DFT results

- Y4InN3 (P63/mmc): DFT (r2SCAN) formation energy -1.60 eV/atom
- Cs2Ag3Bi2 intermetallic (R-3m, rhombohedral): DFT (r2SCAN) formation energy -0.08 eV/atom
- HgSn7(SCN)8F8 (Cm, monoclinic): HSE06+D3 formation energy -0.52 eV/atom
- Hf3TiV8 intermetallic (Cm, monoclinic): DFT (r2SCAN) formation energy 0.05 eV/atom
- barium niobium oxide (Ba3Nb4O13) (C2/c, monoclinic): DFT (r2SCAN) formation energy -3.01 eV/atom
- calcium vanadium oxide (Ca3V4O13) (C2/c, monoclinic): DFT (r2SCAN) formation energy -2.89 eV/atom
- Be5Te3Se2 (I-4m2, tetragonal): r²SCAN+rVV10 formation energy -0.62 eV/atom
- ilmenite CdTiO3 (R-3, rhombohedral): DFT (r2SCAN) formation energy -2.55 eV/atom; vs measured: formation enthalpy -1186.6 kJ/mol (hexagonal, 298 K)
- PdAsSe (Pbcn): HSE06+D3 formation energy -0.40 eV/atom
- gadolinium zinc germanide (GdZnGe) (P63/mmc, hexagonal): DFT (r2SCAN) formation energy -0.74 eV/atom
- LuGa7Al8As8P8 (P1, triclinic): r²SCANh formation energy -0.62 eV/atom
- ErMgNi intermetallic (P-62m, hexagonal): DFT (r2SCAN) formation energy -0.28 eV/atom
- UTaC2 (R-3m), no spin: DFT (r2SCAN) formation energy -0.57 eV/atom
- Zn2Sn2AsP3 (C2): r²SCAN+rVV10 formation energy -0.26 eV/atom
- LaSiO3F (P-62c, hexagonal): DFT (r2SCAN) formation energy -3.64 eV/atom
- LiSr2ReO6 (I4/m): hybrid DFT (HSE06) formation energy -2.35 eV/atom
- HfZr2 (Cmcm): DFT (r2SCAN) formation energy 0.01 eV/atom
- iron gallium germanide (Fe5Ga3Ge2) (Cmcm, orthorhombic): DFT (r2SCAN) formation energy -0.05 eV/atom
- lead platinum oxide (Pb2PtO6) (P42/mnm, tetragonal): DFT (r2SCAN) formation energy -0.85 eV/atom
- clinoenstatite-type MgGeO3: DFT (r2SCAN) formation energy -2.35 eV/atom; vs measured: MgGeO3 (phase not stated): formation enthalpy -1208.3 kJ/mol (298 K)
- Ge (P43212, tetragonal): hybrid DFT (HSE06) formation energy 0.17 eV/atom
- Al31BN32 (P-43m, cubic): DFT (r2SCAN) formation energy -1.57 eV/atom
- strontium lanthanum cobalt oxide (SrLa2Co3O9) (P-1, triclinic): DFT (r2SCAN) formation energy -2.37 eV/atom
- Cd5Te4S (R3m, rhombohedral): DFT (r2SCAN) formation energy -0.58 eV/atom